First-principles data

Within r2SCAN, N on O's site next to a vacancy of O in monoclinic HfO2 (space group P21/c) (charge +1, on the O site with 3 Hf at 2.04 to 2.14 Å and the O site with 4 Hf at 2.14 to 2.25 Å) (remark: such values missed their lab check, which had only other elements; the frozen core may make Hf's shifts 10 to 20% too large) is found to have a Hf 4f binding energy shift from the defect-free crystal in the initial-state approximation, for one atom 1.9 Å from the defect centre (lower value of 2 site types at this distance) of -0.09 eV, an initial-state Hf 4f core-level binding energy shift relative to the pristine crystal for an atom 1.9 Å from the defect center (higher value of 2 inequivalent site types at that distance) of 0.00 eV, an initial-state Hf 4f core-level binding energy shift relative to the pristine crystal for an atom 2.7 Å from the defect center of 0.10 eV, an initial-state Hf 4f core-level binding energy shift relative to the pristine crystal for an atom 3.2 Å from the defect center of 0.26 eV, an initial-state Hf 4f core-level binding energy shift relative to the pristine crystal for an atom 3.3 Å from the defect center of 0.44 eV and an initial-state Hf 4f core-level binding energy shift relative to the pristine crystal for an atom 5.0 Å from the defect center of 0.43 eV.
Within r²SCAN+rVV10//rev-vdW-DF2, the bimolecular surface reaction of MoOCl4 and SiH3 adsorbates to MoOCl3 and SiH3Cl adsorbates on the (321) face of molybdenum (remark: the same calculation in rev-vdW-DF2 missed its lab check; only an estimate, as no saddle converged; further bonds break past the saddle) is found to have an activation energy Ea (reference: reactants adsorbed separately) of 0.67 eV.
Within HSE06 on r²SCAN geometries, an O atom (bonded to 2 In, 1 Ga and 1 Zn; to 1 In, 1 Ga and 2 Zn without the defect; 4.00 Å from the defect) at interstitial H (charge -1; as a hydroxyl; nearest metals Zn at 2.4 Å, Zn at 2.5 Å, Zn at 2.5 Å, Ga at 2.7 Å and In at 2.8 Å) in amorphous indium gallium zinc oxide with an atomic ratio of In:Ga:Zn = 5:1:6 (remark: such values missed their lab check; a learned potential made the glass; it may ionize in a larger cell; metals trap two of the electrons, and in HSE06 such forms are almost never as stable as charge +1; includes a lasting rearrangement of the glass; the sign means little, as η is near 1) is found to have a ¹⁷O C_Q of 3.51 MHz.
a free-standing (110) film of 10 cation layers cut from rock salt (Fm-3m) MgO (2×2 cell, with 2 × (O replaced by NH) on each face per 50 Å² cell) was studied in one-shot HSE06 on r²SCAN+rVV10 orbitals and geometries (remark: not checked against measurements; sensitive to the arrangement of H; the k-mesh can miss a band edge), where its ionization energy of the surface with the higher vacuum level equals 4.81 eV, its ionisation energy on the lower-vacuum-level side equals 4.59 eV, its higher-vacuum-level-side electron affinity equals 2.28 eV, its electron affinity (E_vac − EC), lower-E_vac surface equals 2.07 eV and its calculated energy gap (counting any surface states) equals 2.52 eV.
the transition state of the gas-phase silylation Ni(tmeda)Cl2 + Si2H6 → Ni(tmeda)(SiH3)Cl + SiH3Cl (singlet path; tmeda: tetramethylethylenediamine) was studied in ωB97X-D3(BJ), where its Ni···Cl separation in the bond undergoing cleavage equals 2.33 angstrom, its Mayer bond order (MBO) of the Ni–Cl bond being broken equals 0.37, its breaking-bond distance r(Si–Si) equals 3.40 angstrom, its Mayer bond order of the scissile Si–Si bond equals 0.04, its incipient Ni–Si bond distance equals 2.22 angstrom and its Mayer bond index for the forming Ni-Si bond equals 0.93.
Within r2SCAN, the inclusion of four hexagonally stacked layers on (111) in Cu (space group Fm-3m) (both faces together) (remark: rough) is found to have a dilatation normal to the fault plane of 0.03 angstrom.
A surface N atom (bonded to 2 H and Si, and to Sn of the adsorbate; donating 2 H bonds to N; 0.1 Å below the adsorbate-free surface's top heavy atom) beside intact adsorbed SnCl4 on (0001)-oriented β-Si3N4 with surface concentrations of 6.0 × 10¹⁴ NH2/cm² and 6.0 × 10¹⁴ NH/cm² (coverage 0.67 per nm²) was studied in HSE06 ΔSCF on r²SCAN+rVV10 geometries (remark: its lab check passed, but had no case like this), where its N 1s BE (vs. E_vac of the adsorbate-free surface, one-point calibration to experiment) equals 403.15 eV and its N 1s core-level shift with respect to the substrate line equals 2.71 eV.
Cr on the Co site in CoSi2 (space group Fm-3m) was studied in PBEsol (remark: it's magnetic in only some functionals), where its μ_Cr of the defect atom (local, > 0 if aligned with the cell moment) equals 1.14 Bohr magnetons.